DFT results

Hf4ZrFeAs9 in P4/n by PBE → max. atomic spin moment ms 1.570 μ_B
tetragonal NiPtCo6 in P4/mmm, #123 by SevenNet-0 (machine-learned potential) → elastic stiffness coefficient c44 88.91 GPa, Hill-averaged Poisson ratio 0.358, longitudinal acoustic velocity (polycrystalline average) 5.113 km/s, S-wave velocity of the polycrystalline material 2.405 km/s, Debye temperature derived from elastic moduli 356.7 K
PbO, atomically thin sheet, -2% biaxial strain in its plane by LDA → ionisation energy 5.16 eV
orthorhombic Nb2SiS in Imm2, #44 by PBEsol → V/N 15.8 Å3/atom
cubic Si4GeC3 in P-43m, #215 by MACE-MPA-0 (machine-learned potential) → formation enthalpy 0.15 eV per atom
trigonal YMgKH6 in P3m1, #156 by r2SCAN → calculated Eg^dir 2.783 eV
tetragonal SrSnO3 in I4/mcm, +2.25% uniaxial strain along [001], other dimensions held by rigid-ion Morse (force field) → elastic strain energy 5.714 meV atom⁻¹, σ_uniaxial (tensile > 0) 5.838 GPa
B11 AgZr, -0.5% biaxial strain in the (100) plane by PET-OMAD-S (machine-learned potential) → elastic strain energy 0.215 meV atom⁻¹, avg. in-plane stress (+ = tension) -0.424 GPa
hcp Li, -2% uniaxial strain along [11-20] by MEAM (force field) (remark: without LO-TO splitting) → highest phonon wavenumber at q = 0 (without LO–TO splitting) 254 cm^-1
C15 Pd2Ca, at 8 GPa by r2SCAN → lattice parameter along the a axis 7.515 Å, density ρ 7.917 g/cm³, average nearest-neighbour interatomic distance 2.810 Å, distance from palladium to the closest atom in its first coordination shell 2.657 Å, longest Pd–X distance (X = first-shell neighbor) 2.657 Å, change in cell volume -6.323 %; vs lab value: Pd2Ca (C15, Fd-3m) at ambient pressure: a = 7.652 Å
tetragonal Zn2MnLa in P4/mmm, #123, spins alternating (110) planes by PW91 (remark: doubtful: it includes the strain energy of another functional's geometry) → total energy relative to the ferromagnetically initialized calculation 79.61 meV per Mn atom
cubic SnZrSrBaO6 in F-43m, #216, +0.8% biaxial strain in the (001) plane by rigid-ion Morse (force field) → elastic strain energy 1.948 meV atom⁻¹, avg. in-plane stress (+ = tension) 2.710 GPa